Simulation summary

Crystal, Space group, System, Functional, ΔE_sub [eV]
Mo₄Cr₃, I4/mmm, "Sb replacing Cr (Sb_Cr) (8-fold site), substitution level 1/15", PET-OMat-S (machine-learned potential), 1.4